First-principles data

1. TiO2(100) (P4_2/mnm)/AuBr(001) interface: r2SCAN+rVV10 with HSE06 band edges valence band offset (TiO2 relative to AuBr) -2.42 eV, conduction band offset (TiO2 relative to AuBr) -1.55 eV